Ru(0001) slab with an ordered (2×2) overlayer of O adatoms in threefold hcp positions (¼ monolayer), surface Ru atom (bonded to H and 9 Ru; 1.2 Å below the adsorbate-free surface's top heavy atom; one of 2 alike) beside reacted GaEt3 (split into C4H10Ga (on Ru) and C2H5 (on Ru)), θ = 0.99 nm⁻² / r²SCAN+rVV10 (remark: other products may be lower) / bond length Ru-H 2.02 Å / shortest bond length Ru-Ru 2.57 Å / longest bond length Ru-Ru 2.71 Å